tetragonal CsKOsO4 in No. 82, in the CsRbOsO4 lattice / GGA-PBEsol / theoretical smallest direct gap: 1.467 eV